DFT results

[r²SCAN] Sc₃ZrO₆ (space group P2₁/m, #11): bulk modulus B0 = 200 GPa
[r²SCAN] TiO(SO4) (space group C2/c): bulk modulus B0 = 72 GPa